compound; symmetry; system; method; remark; result; lab value
ordered Ti0.5Hf0.5O2; I41/a; -; DFT (r2SCAN); -; lowest optical phonon at the zone centre (negative if imaginary) 128.9 cm⁻¹; -
Ca3Zn; Pm-3m; on the lattice of Ca3Mg; HISS; doubtful; lowest optical phonon at the zone centre (negative if imaginary) 26.93 cm⁻¹; -
Al2Se5; I4/m; -; DFT (PBEsol); -; "lowest optical phonon at the zone centre (negative if imaginary) 98.96 cm⁻¹; mean electronic relative permittivity 10.21; long-wavelength refractive index (mean over directions) 3.196; birefringence (extraordinary less ordinary index) -0.804"; -
AgCuSrBa; F-43m; -; PET-OMat-S (machine-learned potential); -; lowest optical phonon at the zone centre (negative if imaginary) 49.05 cm⁻¹; -
Y4AsP2Te; Cmmm; -; MACE-MPA-0 (machine-learned potential); -; lowest optical phonon at the zone centre (negative if imaginary) 80.20 cm⁻¹; -
Sc2ZnPd; Fm-3m; -; DFT (PBEsol); -; "lowest optical phonon at the zone centre (negative if imaginary) 77.03 cm⁻¹; electron-phonon coupling constant λ 0.418; electrons' mean free path at 300 K 4.760 nm"; -
ordered CaS0.25Se0.75; Cmmm; -1.2% (001) biaxial strain; DFT (PBEsol); -; "lowest optical phonon at the zone centre (negative if imaginary) 86.13 cm⁻¹; mean electronic relative permittivity 5.742; long-wavelength refractive index (mean over directions) 2.396"; -
Pd3AuW2; Pmm2; uniaxially strained by +2.4% along [001]; EAM (force field); -; lowest optical phonon at the zone centre (negative if imaginary) 27.97 cm⁻¹; -
CoHf2; I4/mcm; -; hybrid DFT (HSE06); -; lowest optical phonon at the zone centre (negative if imaginary) 73.95 cm⁻¹; -
InPO4; F-43m; -; DFT (LDA); -; "lowest optical phonon at the zone centre (negative if imaginary) -116.4 cm⁻¹; mean electronic relative permittivity 2.135; long-wavelength refractive index (mean over directions) 1.461; birefringence (extraordinary less ordinary index) 0.000"; InPO4 (orthorhombic, Cmcm): refractive index = 1.608 (least principal value)
InPd; P63/mmc; on the lattice of InCu; DFT (r2SCAN); -; lowest optical phonon at the zone centre (negative if imaginary) 97.30 cm⁻¹; -
Zn3BeO4; I-42m; at 7.5 GPa; DFT (PBEsol); -; lowest optical phonon at the zone centre (negative if imaginary) 132.4 cm⁻¹; -